Task: estimate the r2SCAN, from the Fermi surface result for Sn4Sb (space group P-3m1).
Answer: mean intraband plasma frequency 0.98 eV

Q: What does r2SCAN, from the Fermi surface give for RuV (space group Pmma)?
A: The mean intraband plasma frequency is 2.76 eV.

Q: What does r2SCAN, from the Fermi surface give for Be8Si3 (space group Ibam)?
A: The mean intraband plasma frequency is 6.09 eV.

Task: estimate the r2SCAN, from the Fermi surface result for KCa3N12 (space group P6/mmm).
Answer: mean intraband plasma frequency 2.16 eV

Q: What does r2SCAN, from the Fermi surface give for ordered Mg0.25Zn0.75 (space group Pm-3m)?
A: The mean intraband plasma frequency is 9.84 eV.

Q: What does r2SCAN, from the Fermi surface give for TaMgBa2O6 (space group Fm-3m)?
A: The mean intraband plasma frequency is 1.81 eV.

Task: estimate the PBEsol, from the Fermi surface result for Pd9Ti7Sb9 (space group C2).
Answer: mean intraband plasma frequency 0.96 eV

Q: What does r2SCAN, from the Fermi surface give for MoIn2S2 (space group R-3m)?
A: The mean intraband plasma frequency is 5.05 eV.

Q: What does r2SCAN+rVV10, from the Fermi surface give for InCd3 (space group R-3m)?
A: The mean intraband plasma frequency is 8.52 eV.

Q: What does r2SCAN, from the Fermi surface give for ZnV3C2 (space group P63/mmc)?
A: The mean intraband plasma frequency is 2.55 eV.

Q: What does r2SCAN+rVV10, from the Fermi surface give for CuYSi2 (space group Cmcm)?
A: The mean intraband plasma frequency is 3.72 eV.

Task: estimate the r2SCAN, from the Fermi surface result for Pt2Au4In (space group I4/mmm).
Answer: mean intraband plasma frequency 6.96 eV

Q: What does r2SCAN, from the Fermi surface give for TcPaGe (space group Pnma)?
A: The mean intraband plasma frequency is 1.64 eV.

Q: What does r2SCAN, from the Fermi surface give for RuCa4Ba3 (space group C2/m)?
A: The mean intraband plasma frequency is 1.34 eV.

Task: estimate the r2SCAN+rVV10, from the Fermi surface result for Po3Se4 (space group P-1).
Answer: mean intraband plasma frequency 0.46 eV

Q: What does r2SCAN, from the Fermi surface give for Tl3Hg (space group Pm-3m)?
A: The mean intraband plasma frequency is 8.71 eV.

Task: estimate the r2SCAN+rVV10, from the Fermi surface result for Ag3Sn (space group I4/mmm).
Answer: mean intraband plasma frequency 7.05 eV

Task: estimate the r2SCAN, from the Fermi surface result for Nb4BaK3O12 (space group Im-3m).
Answer: mean intraband plasma frequency 2.87 eV

Q: What does r2SCAN+rVV10, from the Fermi surface give for HfGeSi (space group Cmcm)?
A: The mean intraband plasma frequency is 3.46 eV.

Task: estimate the r2SCAN, from the Fermi surface result for RuTa2KTe3 (space group P21/m).
Answer: mean intraband plasma frequency 1.53 eV

Task: estimate the r2SCAN, from the Fermi surface result for Chevrel-phase Mo3S4.
Answer: mean intraband plasma frequency 1.66 eV

Q: What does r2SCAN, from the Fermi surface give for InNi2Ti2 (space group P4/mbm)?
A: The mean intraband plasma frequency is 3.46 eV.

Task: estimate the r2SCAN, from the Fermi surface result for Hf4CN3 (space group I4/mmm).
Answer: mean intraband plasma frequency 7.11 eV

Q: What does r2SCAN, from the Fermi surface give for Nb3InS6 (space group P-62m)?
A: The mean intraband plasma frequency is 2.41 eV.